Simulation summary

* hydroxylated m-ZrO2(-111) with 4.5 bridging OH/nm², reaction HfCp(OMe)3 → Hf(C5H5)(OMe)2* + OMe* (with one of the surface's OH pulled off it and onto the Hf; HfCp(OMe)3 = (cyclopentadienyl)trimethoxohafnium), lateral cell area 1.33 nm², under 10 Pa of gas: transition-state theory on r2SCAN+rVV10 (remark: this method missed its lab check on sticking probabilities; includes a rearrangement of the surface; the product can fall back, so it assumes a further step that takes 1 s; the product is barely a minimum; with estimated vibrations) log10 of the net rate per site in s⁻¹, ignoring competing reactions (150 °C) -11.1, log10 of the net rate per site in s⁻¹, ignoring competing reactions (250 °C) -8.8, log10 of the net rate per site in s⁻¹, ignoring competing reactions (350 °C) -7.2, log10 of the net rate per site in s⁻¹, ignoring competing reactions (450 °C) -6.0
* bare W(110) surface, reaction MoO2Cl2 → MoO2Cl* + Cl* at a full inhibitor layer of butanethiol (bound by BuSH → C4H9* + S* + ½ H2; 2.7 per nm²), less one molecule per cell,, lateral cell area 1.48 nm², under 10 Pa of gas: transition-state theory on optB88-vdW//r2SCAN+rVV10 (remark: not checked against measurements; an upper limit; with estimated vibrations) log10 of the net rate per site in s⁻¹, ignoring competing reactions (250 °C) 4.2, log10 of the net rate per site in s⁻¹, ignoring competing reactions (400 °C) 4.2, log10 of the net rate per site in s⁻¹, ignoring competing reactions (550 °C) 4.1